compound & system & theory & remark & result \\
\hline
clean (111) surface of copper & reaction AlHMe2 → AlMe2* + H* (AlHMe2 = hydridodimethylaluminium) at a full inhibitor layer of butanethiol (bound by BuSH → C4H9S* + ½ H2; 6.1 per nm²), A = 1.48 nm² per cell & r2SCAN+rVV10 & not checked against measurements; the top may be a constrained point on the way into the layer & apparent barrier (transition state vs. separated reactants) 1.79 eV \\
a-SiO2/O-Ru(EtCp)* with 4.1 OH nm⁻², formed via O-H* + Ru(EtCp)(NC4H4) → O-Ru(EtCp)* + pyrrole & reaction Ru(EtCp)* + H2 → RuH* + EtCpH, A = 1.45 nm² per cell & rev-vdW-DF2//r2SCAN+rVV10 & not checked against measurements; from a constrained structure, not a true saddle; one patch of a glass that a learned potential made; the precursor's own reaction is doubtful; the reference surface relaxed to a lower form; the slab has a lower form & apparent barrier (transition state vs. separated reactants) 0.69 eV \\
amorphous HfO2 with 6.7 OH/nm² & reaction O-H* + Hf(NMe2)4 → O-Hf(NMe2)3* + HNMe2 (Hf(NMe2)4 = tetrakis(dimethylamido)hafnium) at a full inhibitor layer of (dimethylamino)dimethyl(3,3,3-trifluoropropyl)silane (bound by SiMe2(C2H4CF3)(NMe2) + H* → SiC5H10F3* + C2H7N; 1.7 per nm²), A = 1.19 nm² per cell & r2SCAN+rVV10 & not checked against measurements; a surface atom is drawn up, over an unknown barrier; one patch of a glass that a learned potential made; the top may be a constrained point on the way into the layer & apparent barrier (transition state vs. separated reactants) 0.25 eV; transition-state energy difference between the inhibited and uninhibited surfaces (inhibited − uninhibited, each at its best site) 2.30 eV \\
clean (0001) surface of ruthenium & reaction Ru(acac)2(CO)2 → Ru(acac)(CO)2* + acac* (Ru(acac)2(CO)2 = bis(acetylacetonato)dicarbonylruthenium) at a full inhibitor layer of butanethiol (bound by BuSH → C4H9S* + ½ H2; 5.7 per nm²), A = 1.57 nm² per cell & r2SCAN+rVV10 & not checked against measurements; a structure isn't fully relaxed; a surface atom is drawn up, over an unknown barrier; from a constrained structure, not a true saddle & apparent barrier (transition state vs. separated reactants) 7.16 eV; Ea from the adsorbed state 7.77 eV; transition-state energy difference between the inhibited and uninhibited surfaces (inhibited − uninhibited, each at its best site) 10.65 eV \\
wz-CoO(0001) with 5.7 bridging OH nm⁻², as a model of the native oxide on cobalt & reaction Ru(PhEt)(Et-chd) → C16H21Ru* + H* (by C-H scission, and then H2O leaves to the gas, taking the surface's OH with it; Ru(PhEt)(Et-chd) = (1-ethyl-1,4-cyclohexadiene)(ethylbenzene)ruthenium), A = 1.40 nm² per cell & HSE06-D3(BJ)//r2SCAN+rVV10 & r2SCAN+rVV10 missed its lab check on barriers; a lower path may exist & apparent barrier (transition state vs. separated reactants) 0.31 eV \\
TiN (100), bare & reaction Ru(EtCp)(NC4H4) → C11H12NRu* + H* (by C-H scission, on the surface's metal atoms; Ru(EtCp)(NC4H4) = (ethylcyclopentadienyl)(pyrrolyl)ruthenium) at a full inhibitor layer of bis(dimethylamino)dimethylsilane (bound by SiMe2(NMe2)2 → SiC4H12N* + C2H6N*; 1.1 per nm²), A = 1.78 nm² per cell & r2SCAN+rVV10 & not checked against measurements; an unconfirmed saddle & apparent barrier (transition state vs. separated reactants) 1.04 eV; transition-state energy difference between the inhibited and uninhibited surfaces (inhibited − uninhibited, each at its best site) 1.57 eV \\
amorphous Al2O3 with 7.2 OH/nm² & reaction [C8H11O2Si]* + Mo(CO)6 → [C8H11O2Si]Mo(CO)5* + CO at a full inhibitor layer of trimethoxy(phenyl)silane (bound by SiPh(OMe)3 + H* → SiC8H11O2* + CH4O; 1.8 per nm²), less one molecule per cell,, A = 1.11 nm² per cell & optB88-vdW//r2SCAN+rVV10 & not checked against measurements; one patch of a glass that a learned potential made; the slab has a lower form & apparent barrier (transition state vs. separated reactants) 0.47 eV; Ea from the adsorbed state 1.46 eV; reaction energy from the separated reactants to the adsorbed products -0.09 eV; reaction energy from the separated reactants to the separated products 0.16 eV \\
clean (110) surface of molybdenum & reaction MoF6 → MoF4* + F* + F* at a full inhibitor layer of aniline (bound by aniline → C6H6N* + ½ H2; 2.6 per nm²), A = 1.54 nm² per cell & optB88-vdW//r2SCAN+rVV10 & not checked against measurements; the inhibitors move aside, over an unknown barrier & apparent barrier (transition state vs. separated reactants) -0.98 eV; reaction energy from the separated reactants to the adsorbed products -2.32 eV \\
(2×1)-O/W(110) with 1/2 ML of O at 3-fold sites & reaction MoO2Cl2 → MoO2Cl* + Cl* at a full inhibitor layer of (dimethylamino)trimethylsilane (bound by SiMe3(NMe2) → SiC3H9* + C2H6N*; 1.2 per nm²), A = 1.70 nm² per cell & rev-vdW-DF2//r2SCAN+rVV10 & not checked against measurements; an unconfirmed saddle & apparent barrier (transition state vs. separated reactants) -1.57 eV; Ea from the adsorbed state 0.15 eV; transition-state energy difference between the inhibited and uninhibited surfaces (inhibited − uninhibited, each at its best site) 0.18 eV \\
amorphous Si3N4 film surface with NH2 and NH site densities of 4.3 and 4.3 nm⁻², respectively & reaction N-H* + Hf(NMe2)4 → N-Hf(NMe2)3* + HNMe2 (Hf(NMe2)4 = tetrakis(dimethylamido)hafnium) at a full inhibitor layer of (3-aminopropyl)triethoxysilane (bound by APTES → SiC9H22NO3* + H*; 1.7 per nm²), A = 1.16 nm² per cell & optB88-vdW//r2SCAN+rVV10 & not checked against measurements; an unconfirmed saddle; its edge-sharing tetrahedra may be unusually reactive; one patch of a glass that a learned potential made; the reference layer relaxed to a lower form; the slab has a lower form & apparent barrier (transition state vs. separated reactants) -0.17 eV; Ea from the adsorbed state 1.10 eV; transition-state energy difference between the inhibited and uninhibited surfaces (inhibited − uninhibited, each at its best site) 0.77 eV \\
clean (111) surface of rhodium & reaction [C4H9S]* + Hf(NMe2)4 → NMe2* + [C4H9S]Hf(NMe2)3 (Hf(NMe2)4 = tetrakis(dimethylamido)hafnium) at a full inhibitor layer of butanethiol (bound by BuSH → C4H9S* + ½ H2; 7.0 per nm²), A = 0.99 nm² per cell & r2SCAN+rVV10 & not checked against measurements; a surface atom is drawn up, over an unknown barrier; an inhibitor lifts off the surface, over an unknown barrier; from a constrained structure, not a true saddle; r2SCAN+rVV10's magnetism here may be an artefact & apparent barrier (transition state vs. separated reactants) 3.30 eV; Ea from the adsorbed state 3.83 eV \\
clean (0001) surface of cobalt & reaction CoCp(CO)2 → Co(C5H5)(CO)* + CO* (CoCp(CO)2 = dicarbonyl(cyclopentadienyl)cobalt) at a full inhibitor layer of (dimethylamino)trimethylsilane (bound by SiMe3(NMe2) → SiC5H14N* + ½ H2; 2.0 per nm²), A = 1.47 nm² per cell & rev-vdW-DF2//r2SCAN+rVV10 & not checked against measurements; from a constrained structure, not a true saddle & apparent barrier (transition state vs. separated reactants) -1.18 eV; Ea from the adsorbed state 0.39 eV; transition-state energy difference between the inhibited and uninhibited surfaces (inhibited − uninhibited, each at its best site) 1.21 eV \\
unpassivated (111)-oriented CoSi2 with a terminal Si-Co-Si trilayer & reaction Hf(NMe2)4 → Hf(NMe2)3* + NMe2* (Hf(NMe2)4 = tetrakis(dimethylamido)hafnium) at a full inhibitor layer of (dimethylamino)trimethylsilane (bound by SiMe3(NMe2) → SiC5H14N* + H*; 2.7 per nm²), A = 1.10 nm² per cell & rev-vdW-DF2//r2SCAN+rVV10 & not checked against measurements; a surface atom is drawn up, over an unknown barrier; from a constrained structure, not a true saddle & apparent barrier (transition state vs. separated reactants) 3.71 eV; Ea from the adsorbed state 4.36 eV; transition-state energy difference between the inhibited and uninhibited surfaces (inhibited − uninhibited, each at its best site) 6.31 eV \\
TiC (100), bare & reaction [C4H9S]* + Hf(NMe2)4 → NMe2* + [C4H9S]Hf(NMe2)3 (Hf(NMe2)4 = tetrakis(dimethylamido)hafnium) at a full inhibitor layer of butanethiol (bound by BuSH → C4H9S* + H*; 2.5 per nm²), less one molecule per cell,, A = 1.21 nm² per cell & r2SCAN+rVV10 & not checked against measurements; from a constrained structure, not a true saddle & apparent barrier (transition state vs. separated reactants) -0.58 eV \\
bare Ir(111) & reaction Ru(EtCp)2 → C14H17Ru* + H* (by C-H scission; Ru(EtCp)2 = bis(ethylcyclopentadienyl)ruthenium) at a full inhibitor layer of (dimethylamino)trimethylsilane (bound by SiMe3(NMe2) → SiC5H14N* + ½ H2; 1.9 per nm²), 1.59 nm² cell & rev-vdW-DF2//r2SCAN+rVV10 & not checked against measurements & apparent barrier (transition state vs. separated reactants) 0.84 eV; Ea from the adsorbed state 1.59 eV; transition-state energy difference between the inhibited and uninhibited surfaces (inhibited − uninhibited, each at its best site) 2.38 eV; reaction energy from the separated reactants to the adsorbed products 0.13 eV \\
clean (111) surface of platinum & reaction Ru(EtCp)(NC4H4) → Ru(EtCp)* + NC4H4* (Ru(EtCp)(NC4H4) = (ethylcyclopentadienyl)(pyrrolyl)ruthenium), A = 1.07 nm² per cell & rev-vdW-DF2//r2SCAN+rVV10 & r2SCAN+rVV10 missed its lab check on barriers; its electronic state is in doubt & apparent barrier (transition state vs. separated reactants) -1.27 eV \\